Calculated properties

rev-vdW-DF2 run on the reaction Si2H6* → SiH3SiH2* + H* on Mo(321) precovered with 6.3 I per nm², 1.11 nm² cell (remark: this method missed its lab check on clean surfaces' barriers; the layer rearranges into a higher form than its reference, and a lower one may exist; the saddle is mainly another motion than the bond's breaking) finished: ETS − E(gas-phase reactant) = -1.52 eV
r2SCAN on r2SCAN+rVV10 geometries run on BPSG with an atomic ratio B:P:Si = 3:2:14 (modeled as Si₂₈B₆P₄O₇₅), reaction B-O + CH3OH → B-OCH3 + H-O of one molecule with one B-O bond, 3 typical bonds, averaged (remark: barely checked against measurements; the glass is a bond-switching model; probably about 0.2 eV too low, to judge by coupled cluster on molecules; at some sites the attacked bond doesn't fully break; at some sites the energy may include a settling of the glass) finished: energy of the activated complex relative to the free gas and the bare glass = 1.61 eV
ωB97M-V//ωB97X-D3(BJ) run on gas-phase negative ion formation via e⁻ + TeCl(NiPr₂) → Te(NiPr₂) + Cl⁻ (remark: not checked against measurements) finished: thermochemical reaction threshold ΔE(0 K) = -0.84 eV
HSE06 run on α-Al2O3 (R-3c), vacancy of O next to a vacancy of O, net spin 1 μB at charge +1 and 0 μB at charge 0 (remark: such values missed their lab check) finished: emission bandwidth at 0 K for electron capture by a center of charge +1 = 0.67 eV, 0 K emission peak width (FWHM) for capture of a VBM hole by the 0 charge state = 0.68 eV
a mean-field microkinetic model on rev-vdW-DF2 (worse than guessing on published processes) run on thermal ALD of Cu on Cu(111) from Cu(hfac)2, then H2O2, doses: 10 Pa for 2 s then 100 Pa for 10 s, with 5 s purges, hfac: hexafluoroacetylacetonate (remark: this model missed its lab check; the precursor already loosens a ligand as it lands; the model has no sink for the precursor's carbon, so any that stays limits growth; no sign that the precursor is stable; saturation is unsure, as dense layers rebuild the surface; rests on which adsorbates are assumed to crowd each other; the precursor may go on decomposing, so the real window may end far lower; the film may be impure) finished: T_max of the ALD window (temperature scan from 50 to 400 °C) = 400 °C
HSE06 on r2SCAN+rVV10 geometries run on polar orthorhombic (Pca21) HfO₂ with Sc on 6.25% of the cation sites and compensating vacancies on 1.56% of the O sites, -2% biaxially strained (001) film, disorder represented by a single Hf₃₀Sc₂O₆₃ SQS, concerted polarization flip via Pbcm as the oxygens pass between cations from one side of their plane to the other finished: computed energy gap (at the transition state) = 4.7 eV
rev-vdW-DF2 run on solid Al2(C17H32N3)2(OMe)2(Me)2 (C17H32N3 has SMILES CCN(CC)C(=NC1CCCCC1)[N-]C1CCCCC1), molecular solid, C2/c, 2 f.u. per primitive cell (remark: this method missed its lab check on differences between like compounds; melting and decomposition are ignored; this method overstates metal-organics' vapor pressures, on average over tenfold; this functional's sublimation energies depend on the pseudopotentials) finished: log10 of the 25 °C saturation vapor pressure in Pa = -10.9, log10 of the 200 °C saturation vapor pressure in Pa = 0.6, log10 of the 250 °C saturation vapor pressure in Pa = 2.4, log10 of the 300 °C saturation vapor pressure in Pa = 4.0, sublimation temperature T_sub at a vapour pressure of 1 mmHg = 514 K
DD-PBE0 on HSE06 geometries run on HfSiO4 (I41/amd), F on O's site next to F on O's site, charge +1, spin 1/2, about C2 symmetry, nucleus: Hf with 8 O at 2.11 to 2.27 Å, 3.66 Å from the atom with the most spin, mean of 2 alike (remark: this charge is never the stable one; the isotropic part lacks core polarization) finished: A_iso(¹⁷⁷Hf) = 7.17 MHz, dipolar ¹⁷⁷Hf hyperfine coupling constant T (A∥ = a_iso + 2T) = 0.52 MHz
HSE06 run on m-zirconium dioxide, mercury replacing zirconium (Hg_{Zr}), charge -1, spin 1/2, about C1 symmetry, nucleus: Zr with 7 O at 2.06 to 2.29 Å, 2.11 Å from the atom with the most spin (remark: this charge is never the stable one) finished: CQ(⁹¹Zr) = -24.3 MHz, electric field gradient asymmetry parameter = 0.62, N↑ − N↓ in the atom's Voronoi cell = -0.005 electrons, site-projected net spin of s character (PAW sphere) = -0.001 electrons, d-projected spin magnetization within the atom's PAW sphere = -0.004 electrons
r2SCAN+rVV10 run on (101) surface of α-cristobalite SiO₂ with 4.9 Q³ silanols/nm², band of the symmetric C-H stretch of CH3 bonded to N (6 modes per cell) at the reacting site before the step O-Mo(NMe2)3* → O-MoH(NMe2)2* + MeN=CH2 (earlier: Mo(NMe2)4 binds at O-H and loses NMe2 as HNMe2), 1.6 nm² supercell (remark: such values missed their lab check in r2SCAN+rVV10) finished: intensity-weighted average harmonic wavenumber = 2958 cm⁻¹, Morse estimate of the anharmonic vibrational wave number = 2822 cm⁻¹, harmonic frequency ω of the deuterated analog (D for H) = 2124 cm⁻¹
HSE06 run on interstitial oxygen near the interface between amorphous HfO₂ and the underlying amorphous InGaZnO₄, 1.1 Å into the amorphous HfO2 from interface 2, bonded to 1 Hf + 1 O + 1 Zn at charge +2, bonded to 3 Hf at charge -2 (remark: one site in one model; shallow levels aren't counted; its depth differs with its charge) finished: stable charge state q at EF = EV (amorphous InGaZnO₄) = 2 e, defect charge state with the Fermi level at the conduction band edge of amorphous InGaZnO₄ = -2 e
r2SCAN+rVV10 on rev-vdW-DF2 geometries run on clean Re(0001), ordered monolayer of the phosphonic acid C10H6F17O3P (R-PO(OH)2 → RPO3H* + ½ H2, R = 1H,1H,2H,2H-perfluorodecyl), 2.54 molecules/nm², 1 per cell (remark: not checked against measurements) finished: average reaction energy per adsorbate (uncoated surface and gas as reference, negative = favourable) = -3.10 eV, Φ_bare = 5.17 eV
TASK on r2SCAN geometries run on Ge-doped AlAs (F-43m, 6.8×10²⁰ cm⁻³, 3.12% of Al sites substituted), periodic charge-neutral doping, pristine r2SCAN lattice constants, SOC not included (remark: not checked against measurements; one dopant per cell can't show mixed charge states) finished: ratio of free-carrier concentration in the host bands to dopant concentration = 0.00
PBE0-D3(BJ)//ωB97X-D3(BJ) run on gas-phase ion-pair formation e⁻ + Mo(CO)(PMe3) → Mo(PMe3)⁻ (as loosely held pieces) + CO⁺ + e⁻ (remark: not checked against measurements) finished: thermochemical reaction threshold ΔE(0 K) = 15.62 eV
PBEsol run on hexagonal gallium(III) nitride, phosphorus interstitial defect (Pᵢ), charge state q = 0, spin S = 1/2 (remark: from a small supercell, whose images affect the defect strongly) finished: nearest-neighbor P–N distance = 1.63 angstrom, k_stretch(P–N) for the nearest N = 31.0 eV/Å², nearest-neighbor P–Ga distance = 2.15 angstrom, k_stretch(P–Ga) for the nearest Ga = 15.3 eV/Å², distance between P and its 2nd closest neighboring Ga atom = 2.17 angstrom, k_stretch(P–Ga) for the 2nd closest Ga atom to P = 14.0 eV/Å²
r2SCAN+rVV10 run on monoclinic (P21/c) ZrO2 with Y on 12.5% of the cation sites and compensating vacancies on 3.12% of the O sites, clamped to the polar phase's (001) plane at -2% biaxial strain, in its own lowest orientation, one quasi-random Zr28Y4O62 cell finished: cell volume divided by the number of cation sites = 34.70 Å3, σ∥ (mean in-plane stress, tensile positive) = -8.8 GPa
r2SCAN+rVV10 run on free-standing (111) slab of polar orthorhombic (Pca21) HfO₂ with 10 cation layers, polar c axis, F⁻ adsorption on the positive face and F-for-O substitution on the negative face, 1 of each per 45 Å² surface cell (remark: not checked against measurements) finished: average Bader charge per cation in cation layer 7 from the P+ surface = 2.66 e, average Bader charge per cation in cation layer 8 from the P+ surface = 2.66 e, average Bader charge per cation in cation layer 9 from the P+ surface = 2.67 e, average Bader charge per cation in cation layer 10 from the P+ surface = 2.65 e
HSE06 on r2SCAN geometries run on amorphous In-Ga-Zn oxide (In:Ga:Zn = 1:1:4), 48 Zn atoms, defect-free, quenched sample 5 (remark: such values missed their lab check; a learned potential made the glass) finished: average magnitude of the ⁶⁷Zn quadrupole coupling constant C_Q over all Zn atoms = 22.9 MHz, mean absolute ⁶⁷Zn quadrupolar coupling constant C_Q over the 39 sites coordinated by 4 O atoms = 22.1 MHz, mean absolute ⁶⁷Zn quadrupolar coupling constant C_Q over the 8 sites coordinated by 5 O atoms = 22.2 MHz
PBEsol on rescaled r2SCAN geometries run on Mo₃Al (Pm3̄n, No. 223), freestanding [111]-oriented nanowire, 0.74 nm in diameter,, 24 atoms per unit cell, composition Al₆Mo₁₈ (remark: functionals differ widely on its moments) finished: N(EF) = 0.737 states/(eV atom)
ωB97X-D3(BJ) run on saddle point for the gas-phase RuCl₄ + SiH₂Cl₂ → Ru(SiHCl₂)Cl₃ + HCl silylation reaction, S = 0 pathway finished: imaginary-mode wavenumber (magnitude) = 664 cm⁻¹, Ru–Cl bond length (additional bond between the reactants) = 2.67 angstrom, Mayer bond order (MBO) of the additional Ru–Cl bond linking the reactants = 0.32, Ru–H bond length (additional bond between the reactants) = 1.60 angstrom, Mayer bond order (MBO) of the additional Ru–H bond linking the reactants = 0.55, Cl–Si bond length (additional bond between the reactants) = 2.86 angstrom
PBEsol ΔSCF on HSE06 geometries run on amorphous ZrO2 on amorphous Al2O3, Zr atom (bonded to 6 O at 2.02 to 2.24 Å; 2.1 Å from the defect's centre; 0.8 Å into the amorphous ZrO2 from the interface) at an O vacancy (charge +2; 1.9 Å into the amorphous ZrO2 from the interface) in a stack (remark: atoms' shifts narrowly missed their lab check; one small model of the interface; includes a wider rearrangement of the stack; atoms move off their sites; the defect has rebonded away from its first site) finished: core-level shift (CLS) of Zr 3d from its mean binding energy inside the pristine (defect-free) amorphous ZrO₂ = 0.63 eV, zirconium 3d chemical shift excluding final-state screening, referred to the average photoemission line inside the amorphous ZrO₂ film without the defect = 0.47 eV, Zr 3d final-state shift, referenced to the mean peak position in the interior of the pristine amorphous ZrO₂ = 0.16 eV
transition-state theory on r2SCAN+rVV10 run on amorphous SiBCN (hydrogen content 8 at.%, cell composition Si₂₈B₂₄N₅₄C₈H₁₀), reaction B-C + CH3OH → B-OCH3 + H-C of one molecule with one B-C bond, for a single 1.65 Å bond selected for its low transition-state energy, attacked B coordinated by 2 N and 1 C, leaving C by 3 B and 1 Si at 103°, 113° and 117° to that bond (remark: not checked against measurements; the glass is a bond-switching model; this glass's gap and easiest reactions may be those of defects; may be several orders of magnitude too high; no tunnelling or back reaction) finished: log10 of the reaction rate constant k in s⁻¹ at 25 °C, starting from the molecular precursor state beside the bond = -11.8, log10(r/s⁻¹) for the per-bond rate r at 25 °C and an equilibrium gas pressure of 1 bar = -11.8
r2SCAN+rVV10 on rev-vdW-DF2 geometries run on bare β-Ga2O3(010), ordered monolayer of the alcohol C8H18O (R-OH → RO* + H*, R = octyl, H* on a surface anion), 1.46 molecules per nm², 1 per cell (remark: this kind of calculation missed its lab check; such changes were mostly too negative; includes a rearrangement of the surface) finished: surface-dipole contribution to the work function change on coating (vacuum-level step, no band bending) = -0.53 eV
PBEsol on HSE06 geometries run on wurtzite aluminum nitride, carbon–calcium defect pair (C_{N}–Ca_{Al}), charge +1, spin 1/2, about Cs symmetry, nucleus: Al with 4 N at 1.86 to 1.94 Å, 1.94 Å from the atom with the most spin (remark: this charge is never the stable one; the isotropic part lacks core polarization) finished: ²⁷Al isotropic hyperfine coupling constant = -15.6 MHz, ²⁷Al anisotropic hyperfine constant b (A∥ = a + 2b) = 0.60 MHz
r2SCAN with a full core hole run on amorphous InGaZnO₄ with a low mass density of 4.75 g cm⁻³, O atom (of a hydroxyl; neighbours Zn at 2.01 Å (which has 4 O), Ga at 2.15 Å (5 O), In at 2.30 Å (5 O); H at 0.993 Å; 0.99 Å from the defect) at interstitial H (charge +1; as a hydroxyl; nearest metals Zn at 2.5 Å, Ga at 2.6 Å, Zn at 2.6 Å, In at 2.6 Å and In at 2.8 Å), 1 eV broadening, energies calibrated against the measured ZnO peak (remark: such values missed their lab check; a learned potential made the glass) finished: X-ray absorption onset E_onset at the O K edge (0.25 Mb criterion) = 533.73 eV, O K-edge XAS centroid (528–548 eV) = 539.29 eV, E_peak (O K-edge XAS, peak 1 of 2) = 535.1 eV, O K-edge XAS peak position (peak 2 of 2) = 537.9 eV
r2SCAN + T-matrix and Boltzmann transport run on ZnTe (F-43m), B on Zn's site, charge +1, no free-carrier scattering, 1e20 defects/cm³ (remark: this method missed its lab check on dopants that give free carriers; the defect's scattering is probably a little low) finished: phonon thermal conductivity at 200 K = 20.6 W m-1 K-1, phonon thermal conductivity at 400 K = 10.6 W m-1 K-1, phonon thermal conductivity at 600 K = 6.77 W m-1 K-1
r2SCAN ΔSCF run on amorphous In-Ga-Zn oxide (In:Ga:Zn = 3:1:1), In atom (with a share of the trapped electrons; neighbours O at 2.06, 2.14 and 2.15 Å; nearest metal In at 2.80 Å; 5.17 Å from the defect) at interstitial H (charge -1; as a hydroxyl; nearest metals Zn at 2.3 Å, In at 2.4 Å, In at 2.5 Å, In at 3.0 Å and In at 3.2 Å) (remark: not checked against measurements; a learned potential made the glass; it may ionize in a larger cell; metals trap two of the electrons, and in HSE06 such forms are almost never as stable as charge +1; without the cell's charged background, about 0.2 eV higher per unit of positive charge) finished: In 3d core-level shift (CLS) from the mean In binding energy in the pristine film = -0.52 eV
r2SCAN molecular dynamics run on Si(100)-(2×1):H with one H per dimer Si atom, one impact of a neutral 50 eV Ar atom, impinging along the normal, 0.1 Å off the middle of the widest gap between top atoms, lateral distances 1.91 Å to Si sitting 1.2 Å below the top and 0.15 Å to Si sitting 2.5 Å below the top, 0 K slab, depths referenced to the host's top atom (positive below, negative above) (remark: one trajectory, not a mean) finished: E_kin,slab(t = 26.9 fs) = 3.56 eV, E_kin,slab(t = 29.2 fs) = 13.59 eV, E_kin,slab(t = 120.6 fs) = 3.37 eV, E_kin,slab(t = 246 fs) = 4.10 eV, E_kin,slab(t = 413.2 fs) = 3.06 eV, E_kin,slab(t = 538.6 fs) = 2.73 eV
r2SCAN run on RhAl (Pm-3m), Mn on Al's site finished: Mn Bader charge = 0.84 e, local magnetic moment on Mn = 3.91 Bohr magnetons, relaxation volume = 1.6 Å3, closest Mn-Rh contact = 2.62 angstrom, closest Mn-Al contact = 2.96 angstrom
HSE06 run on Se-substituted N dangling bond with two Si back-bonds near the Si₃N₄/polar Al₀.₂₅Ga₀.₇₅N interfaces, 3.3 Å on the a-Si₃N₄ side of interface 1, Al₀.₂₅Ga₀.₇₅N(0001) metal face (remark: one site in one model) finished: M_tot (spin) for charge state +1 = 1 Bohr magnetons, length of the shortest bond formed by the Se atom, with Si, charge state +1 = 2.225 angstrom, IAO-based partial atomic charge on Se at total charge +1 = -0.30 e, maximum Hirshfeld spin moment on a single atom (N), charge state +1 = 0.42 Bohr magnetons
ωB97M-V/SMD//B3LYP-D4 run on aqueous-phase reaction of Si(OH)₃-OH with water that breaks the Si–O bond, extra explicit H2O: 4, medium: pure water, mechanism: associative (remark: this method missed its lab check) finished: G_rel of the reactant complex (RC) at 25 °C, with the infinitely separated reactants set to zero = 12.8 kJ/mol, Gibbs free energy of the first intermediate (adduct) relative to the separated reactants at 25 °C = 87.9 kJ/mol, free energy of intermediate 2 (an adduct) with respect to the isolated reactants at 25 °C = 57.6 kJ/mol, G(TS3, Si-O breaking) − ΣG(isolated reactants) at 25 °C = 59.1 kJ/mol, ΔG of the product complex vs. separated reactants (25 °C) = 11.8 kJ/mol
HSE06 run on rutile titania, ruthenium replacing titanium (Ru_{Ti}), spin state with total moment 2 μB for defect charge 0 and 1 μB for defect charge -1 (remark: depends on the cell's size; the host also self-traps holes; such values missed their lab check) finished: 0 K emission peak width (FWHM) for capture of a VBM hole by the -1 charge state = 0.50 eV